Formula; Space group; Case; Method; Result; experimental value
In2GaAlN4; Amm2; -; PBEsol; "E_onset (α = 10 μm⁻¹) 2.480 eV; reflectance R at λ = 589 nm 21.38 %; refractive index at a wavelength of 589 nm 2.660; k at 589 nm 0.372; refractive index at a wavelength of 193 nm 2.294; k at 193 nm 1.554"; -
CdZnTe₂; P-4m2; uniaxial strain ε = +3% along [110]; r2SCAN; "E_onset (α = 10 μm⁻¹) 2.557 eV; reflectance R at λ = 589 nm 27.52 %; refractive index at a wavelength of 589 nm 3.189; k at 589 nm 0.225; refractive index at a wavelength of 193 nm 1.573; k at 193 nm 2.386"; -
Cu₂InAlSe₄; C2; -; r2SCAN0; "E_onset (α = 10 μm⁻¹) 3.443 eV; reflectance R at λ = 589 nm 20.96 %; refractive index at a wavelength of 589 nm 2.689; k at 589 nm 0.000; refractive index at a wavelength of 193 nm 2.804; k at 193 nm 1.314"; -
wurtzite GaAs; P6₃mc; under +3.6% shear between [0001] and [1-100]; r2SCAN+D4; "E_onset (α = 10 μm⁻¹) 2.431 eV; reflectance R at λ = 589 nm 34.44 %; refractive index at a wavelength of 589 nm 3.828; k at 589 nm 0.222; refractive index at a wavelength of 193 nm 1.403; k at 193 nm 2.859"; unstrained GaAs (F-43m): refractive index = 3.3 (298 K)
InGa₄AlAs₆; Pmm2; cell parameters taken from InGa₄AlP₆; PBEsol; "E_onset (α = 10 μm⁻¹) 2.236 eV; reflectance R at λ = 589 nm 37.80 %; refractive index at a wavelength of 589 nm 4.162; k at 589 nm 0.346; refractive index at a wavelength of 193 nm 1.266; k at 193 nm 2.873"; -
Cu₂SO₃; P2₁/c; -; r2SCAN; "E_onset (α = 10 μm⁻¹) 2.530 eV; reflectance R at λ = 589 nm 20.81 %; refractive index at a wavelength of 589 nm 2.669; k at 589 nm 0.140; refractive index at a wavelength of 193 nm 1.782; k at 193 nm 0.808"; -
Xe; Im-3m; under 1.5 GPa; HSE06+D3; "E_onset (α = 10 μm⁻¹) 8.271 eV; reflectance R at λ = 589 nm 5.326 %; refractive index at a wavelength of 589 nm 1.600; k at 589 nm 0.000; refractive index at a wavelength of 193 nm 1.817; k at 193 nm 0.000"; Xe (solid, Fm-3m) at ambient pressure: refractive index = 1.443 (at 546.1 nm, solid at the triple point)
N; P6₃/mmc; under 1.5 GPa; r2SCAN+rVV10; "E_onset (α = 10 μm⁻¹) 8.072 eV; reflectance R at λ = 589 nm 3.382 %; refractive index at a wavelength of 589 nm 1.451; k at 589 nm 0.000; refractive index at a wavelength of 193 nm 1.599; k at 193 nm 0.000"; N2 (solid) at ambient pressure: refractive index = 1.22 (at 488 nm, 60 K)
Cu₂ZnSiTe₄; Ama2; -; HSE06; "E_onset (α = 10 μm⁻¹) 1.852 eV; reflectance R at λ = 589 nm 32.81 %; refractive index at a wavelength of 589 nm 3.484; k at 589 nm 0.797; refractive index at a wavelength of 193 nm 2.030; k at 193 nm 2.303"; -
hexagonal SrNiO₃; P6₃/mmc; -; r2SCAN; "E_onset (α = 10 μm⁻¹) 2.169 eV; refractive index at a wavelength of 589 nm 3.883; k at 193 nm 1.039"; -
VNO₅; P4/nmm; -; r2SCAN+D3(BJ); "E_onset (α = 10 μm⁻¹) 2.106 eV; reflectance R at λ = 589 nm 23.63 %; refractive index at a wavelength of 589 nm 2.803; k at 589 nm 0.467; refractive index at a wavelength of 193 nm 1.416; k at 193 nm 1.642"; -
CCl4; I-42m; -; HSE06+D3; "E_onset (α = 10 μm⁻¹) 7.425 eV; reflectance R at λ = 589 nm 5.573 %; refractive index at a wavelength of 589 nm 1.618; k at 589 nm 0.000; refractive index at a wavelength of 193 nm 1.881; k at 193 nm 0.015"; -
H₄NiO₂F₂; C2/m; -; HSE12s; "E_onset (α = 10 μm⁻¹) 10.78 eV; reflectance R at λ = 589 nm 3.130 %; refractive index at a wavelength of 589 nm 1.430; k at 589 nm 0.000; refractive index at a wavelength of 193 nm 1.487; k at 193 nm 0.000"; -
NaCdF₃; R3c; uniaxial strain ε = +1% along [11-20]; r2SCAN; "E_onset (α = 10 μm⁻¹) 5.602 eV; reflectance R at λ = 589 nm 3.434 %; refractive index at a wavelength of 589 nm 1.455; k at 589 nm 0.000; refractive index at a wavelength of 193 nm 1.615; k at 193 nm 0.262"; -
CuPt-type InGaAs₂; -; -; HSE06; "E_onset (α = 10 μm⁻¹) 2.115 eV; reflectance R at λ = 589 nm 35.98 %; refractive index at a wavelength of 589 nm 3.942; k at 589 nm 0.456; refractive index at a wavelength of 193 nm 1.611; k at 193 nm 2.833"; -
foordite SnNb₂O₆; -; -; r2SCAN+rVV10; "E_onset (α = 10 μm⁻¹) 2.487 eV; reflectance R at λ = 589 nm 25.08 %; refractive index at a wavelength of 589 nm 2.994; k at 589 nm 0.183; refractive index at a wavelength of 193 nm 1.965; k at 193 nm 1.624"; -
ScSn₂TaO₆; Fm-3m; -; PBEsol; "E_onset (α = 10 μm⁻¹) 2.988 eV; reflectance R at λ = 589 nm 27.67 %; refractive index at a wavelength of 589 nm 3.202; k at 589 nm 0.227; refractive index at a wavelength of 193 nm 1.637; k at 193 nm 2.347"; -
LiAlW2O8; P-3m1; -; PBEsol0; "E_onset (α = 10 μm⁻¹) 7.054 eV; reflectance R at λ = 589 nm 9.206 %; refractive index at a wavelength of 589 nm 1.871; k at 589 nm 0.000; refractive index at a wavelength of 193 nm 2.354; k at 193 nm 0.000"; -
TeS₂; P4₁2₁2; -; PBEsol; "E_onset (α = 10 μm⁻¹) 1.255 eV; reflectance R at λ = 589 nm 52.38 %; refractive index at a wavelength of 589 nm 4.833; k at 589 nm 2.564; refractive index at a wavelength of 193 nm 1.264; k at 193 nm 1.262"; -
PtN₂O₂; R-3m; uniaxial strain ε = +2.4% along [1-100]; HSE06+D3(BJ); "E_onset (α = 10 μm⁻¹) 3.771 eV; reflectance R at λ = 589 nm 14.94 %; refractive index at a wavelength of 589 nm 2.260; k at 589 nm 0.000; refractive index at a wavelength of 193 nm 1.659; k at 193 nm 1.425"; -
TlYbF₃; Pm-3m; cell parameters taken from CsYbF₃; HLE17; "E_onset (α = 10 μm⁻¹) 6.055 eV; reflectance R at λ = 589 nm 5.486 %; refractive index at a wavelength of 589 nm 1.612; k at 589 nm 0.000; refractive index at a wavelength of 193 nm 2.157; k at 193 nm 0.308"; -
YScO₃; Pnma; uniaxial strain ε = -2% along [001]; r2SCAN; "E_onset (α = 10 μm⁻¹) 5.447 eV; reflectance R at λ = 589 nm 12.91 %; refractive index at a wavelength of 589 nm 2.122; k at 589 nm 0.000; refractive index at a wavelength of 193 nm 2.854; k at 193 nm 0.988"; -
BiSeCl; P2₁/m; -; HSEsol; "E_onset (α = 10 μm⁻¹) 2.957 eV; reflectance R at λ = 589 nm 28.60 %; refractive index at a wavelength of 589 nm 3.299; k at 589 nm 0.003; refractive index at a wavelength of 193 nm 0.604; k at 193 nm 2.151"; -
HfZrMo₄O₁₆; C2; +1% biaxial strain parallel to (001); evGW0@r2SCAN; "E_onset (α = 10 μm⁻¹) 5.235 eV; reflectance R at λ = 589 nm 13.60 %; refractive index at a wavelength of 589 nm 2.169; k at 589 nm 0.000; refractive index at a wavelength of 193 nm 3.008; k at 193 nm 1.214"; -
AlB₃N₃P; P-6m2; -; r2SCANh; "E_onset (α = 10 μm⁻¹) 3.166 eV; reflectance R at λ = 589 nm 19.70 %; refractive index at a wavelength of 589 nm 2.596; k at 589 nm 0.023; refractive index at a wavelength of 193 nm 2.352; k at 193 nm 1.023"; -
chalcopyrite CuAlS2; I-42d; +1% biaxial strain in the (110) plane; HSE06; "E_onset (α = 10 μm⁻¹) 4.125 eV; reflectance R at λ = 589 nm 17.81 %; refractive index at a wavelength of 589 nm 2.460; k at 589 nm 0.000; refractive index at a wavelength of 193 nm 2.337; k at 193 nm 0.984"; unstrained CuAlS2 (chalcopyrite, I-42d): refractive index = 2.4
BF₂; P2₁/c; -; r2SCAN+rVV10; "E_onset (α = 10 μm⁻¹) 5.812 eV; reflectance R at λ = 589 nm 3.028 %; refractive index at a wavelength of 589 nm 1.421; k at 589 nm 0.000; refractive index at a wavelength of 193 nm 1.266; k at 193 nm 0.418"; -
epsilon-Bi2O3; Pccn; -1% uniaxial strain along [100]; PBEsol; "E_onset (α = 10 μm⁻¹) 3.077 eV; reflectance R at λ = 589 nm 21.79 %; refractive index at a wavelength of 589 nm 2.751; k at 589 nm 0.001; refractive index at a wavelength of 193 nm 2.029; k at 193 nm 1.785"; unstrained Bi2O3 (cubic): refractive index = 2.42 (at 589 nm)
SrBi2O6; P-31m; +2% uniaxial strain along [11-20]; mBJ; "E_onset (α = 10 μm⁻¹) 3.189 eV; reflectance R at λ = 589 nm 11.95 %; refractive index at a wavelength of 589 nm 2.056; k at 589 nm 0.000; refractive index at a wavelength of 193 nm 1.970; k at 193 nm 0.729"; -
BiNbO₄; C2/c; -; TASK; "E_onset (α = 10 μm⁻¹) 3.669 eV; reflectance R at λ = 589 nm 17.21 %; refractive index at a wavelength of 589 nm 2.418; k at 589 nm 0.000; refractive index at a wavelength of 193 nm 2.450; k at 193 nm 1.131"; -
Li₃LaAs₂; P-3m1; -; evGW0@r2SCAN; "E_onset (α = 10 μm⁻¹) 1.656 eV; reflectance R at λ = 589 nm 35.24 %; refractive index at a wavelength of 589 nm 3.677; k at 589 nm 0.916; refractive index at a wavelength of 193 nm 1.658; k at 193 nm 2.326"; -
Si₄Ge₃Sn; Cmm2; -; LAK; "E_onset (α = 10 μm⁻¹) 2.293 eV; reflectance R at λ = 589 nm 38.17 %; refractive index at a wavelength of 589 nm 4.217; refractive index at a wavelength of 193 nm 1.113; k at 193 nm 2.766"; -